## ordered PbZr₀.₅Ti₀.₅O₃ (Pmm2), under biaxial strain of +1.6% in the (001) plane
GGA-PBEsol results
length of lattice vector a: 4.076 angstrom
b lattice parameter: 8.068 angstrom
c lattice constant: 4.178 angstrom
mass per unit volume: 7.850 g/cc
average distance from each atom to its closest neighbor: 2.043 angstrom
d_min(Pb–first shell): 2.474 angstrom

## KMgP (P4/nmm)
PET-OMat-S+D3(BJ) (machine-learned potential) results
cell volume per atom: 24.0 A^3/atom